Te substituting for S in RbCrS2O8 (P-3) (1 in 6) was studied in PBEsol+DMFT, where its largest lasting magnetic moment of any d shell in the paramagnetic regime equals 2.933 Bohr magnetons and its instantaneous d-shell moment (maximum over sites) equals 3.067 Bohr magnetons.
MgLa2FeSe6 (R-3) was studied in PBEsol+DMFT, where its largest lasting magnetic moment of any d shell in the paramagnetic regime equals 1.456 Bohr magnetons, its instantaneous d-shell moment (maximum over sites) equals 1.984 Bohr magnetons and its mass enhancement m*/m equals 3.030.
Within PBEsol+DMFT, the CrCo2 (010) surface (Cmcm, orthorhombic) (12.8 Å film) is found to have a largest lasting magnetic moment of any d shell in the paramagnetic regime of 0.712 Bohr magnetons, an instantaneous d-shell moment (maximum over sites) of 2.275 Bohr magnetons and a mass enhancement m*/m of 1.739.
the BaVAsO6 (11-20) surface (P312, trigonal) (7.5 Å film) was studied in PBEsol+DMFT, where its largest lasting magnetic moment of any d shell in the paramagnetic regime equals 0.030 Bohr magnetons and its instantaneous d-shell moment (maximum over sites) equals 1.458 Bohr magnetons.
Cr2Si2O7 (C2/m) was studied in PBEsol+DMFT (remark: not the ground state), where its largest lasting magnetic moment of any d shell in the paramagnetic regime equals 2.951 Bohr magnetons and its instantaneous d-shell moment (maximum over sites) equals 3.075 Bohr magnetons.
Within PBEsol+DMFT, the point defect V_{Co}^0 in CaCoGa4 (Pmma, orthorhombic) (24-atom cell) is found to have a largest lasting magnetic moment of any d shell in the paramagnetic regime of 0.073 Bohr magnetons and an instantaneous d-shell moment (maximum over sites) of 1.362 Bohr magnetons.
La2CoCuC (P4/mmm, tetragonal) was studied in PBEsol+DMFT, where its largest lasting magnetic moment of any d shell in the paramagnetic regime equals 0.173 Bohr magnetons and its instantaneous d-shell moment (maximum over sites) equals 1.508 Bohr magnetons.
Within PBEsol+DMFT, Mn2VS4 (C2/m, monoclinic) is found to have a largest lasting magnetic moment of any d shell in the paramagnetic regime of 4.119 Bohr magnetons and an instantaneous d-shell moment (maximum over sites) of 4.218 Bohr magnetons.
Within PBEsol+DMFT, Co3CuAu4In4 (P2/m, monoclinic) is found to have a largest lasting magnetic moment of any d shell in the paramagnetic regime of 0.845 Bohr magnetons, an instantaneous d-shell moment (maximum over sites) of 1.557 Bohr magnetons and a mass enhancement m*/m of 2.043.
Within PBEsol+DMFT, KFeS3 (R-3m) is found to have a largest lasting magnetic moment of any d shell in the paramagnetic regime of 0.474 Bohr magnetons and an instantaneous d-shell moment (maximum over sites) of 1.789 Bohr magnetons.
Within PBEsol+DMFT, the point defect Pd_{Cu} in stannite Cu2HgGeS4 (1 in 8) is found to have a largest lasting magnetic moment of any d shell in the paramagnetic regime of 0.021 Bohr magnetons and an instantaneous d-shell moment (maximum over sites) of 0.462 Bohr magnetons.
Within PBEsol+DMFT, RuFeIr4 (Pmmm, orthorhombic) is found to have a largest lasting magnetic moment of any d shell in the paramagnetic regime of 1.112 Bohr magnetons, an instantaneous d-shell moment (maximum over sites) of 2.124 Bohr magnetons and a mass enhancement m*/m of 1.545.
FePd2Ni5 (I4/mmm) was studied in PBEsol+DMFT, where its largest lasting magnetic moment of any d shell in the paramagnetic regime equals 2.628 Bohr magnetons and its instantaneous d-shell moment (maximum over sites) equals 2.824 Bohr magnetons.
Within PBEsol+DMFT, the point defect v_{Zn}^0 (next to 12 Zn) in VZn7 (Fm-3m, cubic) (32-atom cell) is found to have a largest lasting magnetic moment of any d shell in the paramagnetic regime of 1.767 Bohr magnetons and an instantaneous d-shell moment (maximum over sites) of 2.624 Bohr magnetons.
Within PBEsol+DMFT, Ta2WCo12 (I4/m, tetragonal) is found to have a largest lasting magnetic moment of any d shell in the paramagnetic regime of 0.381 Bohr magnetons, an instantaneous d-shell moment (maximum over sites) of 1.491 Bohr magnetons and a mass enhancement m*/m of 1.667.
The point defect Zr_{Ti} (next to 2 Al, 12 Co and 2 Ti) in Ti2TaCo8Al (Pmm2, orthorhombic) (1 in 4) was studied in PBEsol+DMFT, where its largest lasting magnetic moment of any d shell in the paramagnetic regime equals 0.325 Bohr magnetons and its instantaneous d-shell moment (maximum over sites) equals 1.629 Bohr magnetons.
Within PBEsol+DMFT, LuScMn4C4 (F222, orthorhombic) is found to have a largest lasting magnetic moment of any d shell in the paramagnetic regime of 0.367 Bohr magnetons, an instantaneous d-shell moment (maximum over sites) of 1.894 Bohr magnetons and a mass enhancement m*/m of 1.400.
Within PBEsol+DMFT, the point defect As_{Si} (site 3 of 3) in La2MnIr3Si4 (C222, orthorhombic) (1 in 12) is found to have a largest lasting magnetic moment of any d shell in the paramagnetic regime of 2.646 Bohr magnetons and an instantaneous d-shell moment (maximum over sites) of 3.035 Bohr magnetons.
IrRh5Al8 (P2/m) was studied in PBEsol+DMFT, where its largest lasting magnetic moment of any d shell in the paramagnetic regime equals 0.056 Bohr magnetons, its instantaneous d-shell moment (maximum over sites) equals 1.120 Bohr magnetons and its mass enhancement m*/m equals 1.042.
Within PBEsol+DMFT, the point defect Cl_{F} (next to 1 Mg and 2 Mn) in MgMnF4 (P21/c, monoclinic) (1 in 24) is found to have a largest lasting magnetic moment of any d shell in the paramagnetic regime of 4.926 Bohr magnetons and an instantaneous d-shell moment (maximum over sites) of 4.933 Bohr magnetons.
Within PBEsol+DMFT, a vanadium substitutional on Ni in L10 NiFe (P4/mmm, tetragonal) (25% V) is found to have a largest lasting magnetic moment of any d shell in the paramagnetic regime of 1.643 Bohr magnetons and an instantaneous d-shell moment (maximum over sites) of 2.293 Bohr magnetons.
A neutral O vacancy (6-fold site) in BaNi2Sn2O7 (I4/mmm) (24-atom cell) was studied in PBEsol+DMFT (remark: not the ground state), where its largest lasting magnetic moment of any d shell in the paramagnetic regime equals 1.890 Bohr magnetons and its instantaneous d-shell moment (maximum over sites) equals 1.919 Bohr magnetons.
TaCrP (P31m) was studied in PBEsol+DMFT, where its largest lasting magnetic moment of any d shell in the paramagnetic regime equals 0.415 Bohr magnetons and its instantaneous d-shell moment (maximum over sites) equals 1.947 Bohr magnetons.
Within PBEsol+DMFT, the (110) surface of TiFeIrGa (F-43m) (8.4 Å film) is found to have a largest lasting magnetic moment of any d shell in the paramagnetic regime of 1.565 Bohr magnetons, an instantaneous d-shell moment (maximum over sites) of 2.237 Bohr magnetons and a mass enhancement m*/m of 2.156.
Within PBEsol+DMFT, LaRuSbO6 (P312, trigonal) is found to have a largest lasting magnetic moment of any d shell in the paramagnetic regime of 1.739 Bohr magnetons and an instantaneous d-shell moment (maximum over sites) of 2.079 Bohr magnetons.
the PdGaO2 (11-20) surface (R-3m, rhombohedral) (5.9 Å film) was studied in PBEsol+DMFT, where its largest lasting magnetic moment of any d shell in the paramagnetic regime equals 0.330 Bohr magnetons and its instantaneous d-shell moment (maximum over sites) equals 0.937 Bohr magnetons.
Within PBEsol+DMFT, the Fe3Pt2Ni (100) surface (C2/m, monoclinic) (6.4 Å film) is found to have a largest lasting magnetic moment of any d shell in the paramagnetic regime of 2.675 Bohr magnetons and an instantaneous d-shell moment (maximum over sites) of 2.866 Bohr magnetons.
The point defect Au_{Cr}^0 in CrAu2 (I4/mmm, tetragonal) (24-atom cell) was studied in PBEsol+DMFT, where its largest lasting magnetic moment of any d shell in the paramagnetic regime equals 4.413 Bohr magnetons and its instantaneous d-shell moment (maximum over sites) equals 4.486 Bohr magnetons.
Within PBEsol+DMFT, the (110) surface of HfTiTe4 (Imma) (5.5 Å film) is found to have a largest lasting magnetic moment of any d shell in the paramagnetic regime of 0.056 Bohr magnetons and an instantaneous d-shell moment (maximum over sites) of 1.533 Bohr magnetons.
Within PBEsol+DMFT, V7Zn (R-3m) is found to have a largest lasting magnetic moment of any d shell in the paramagnetic regime of 0.329 Bohr magnetons and an instantaneous d-shell moment (maximum over sites) of 1.940 Bohr magnetons.
Within PBEsol+DMFT, the point defect Ag_{Ni} in Ni3In (P63/mmc, hexagonal) (8.33% Ag) is found to have a largest lasting magnetic moment of any d shell in the paramagnetic regime of 0.187 Bohr magnetons and an instantaneous d-shell moment (maximum over sites) of 1.008 Bohr magnetons.
A (010) film of Ti4Fe2As3 (about 11 Å thick ({10-10} on the underlying hexagonal axes), with Hf for the outermost Ti) was studied in PBEsol+DMFT, where its largest lasting magnetic moment of any d shell in the paramagnetic regime equals 1.353 Bohr magnetons, its instantaneous d-shell moment (maximum over sites) equals 2.136 Bohr magnetons and its mass enhancement m*/m equals 1.935.